Simulation summary

## V_O with added H near the a-La2O3/a-SiO2 interface, a-La2O3 side of interface 1, d = 3.1 Å
r²SCAN results
remark: one site in one model; a metastable level in HSE06; the passivant doesn't stay bonded at the defect; includes a wider rearrangement of the stack; its depth differs with its charge; the same calculation in HSE06 missed its lab check
trap energy E_T − E_V for the +2/+1 transition, with respect to the a-La2O3 valence band: 1.41 eV

## oxygen vacancy near the a-La2O3/a-HfO2 interface, at a depth of 0.4 Å in amorphous La2O3 from interface 2, with 1 Hf and 3 La nearest neighbors
HISS results
remark: one site in one model; the defect moves or rebonds away from this site; a lower structure may be missing; the same calculation in HSE06 missed its lab check
trap energy E_T − E_V for the +2/+1 transition, with respect to the a-La2O3 valence band: 3.79 eV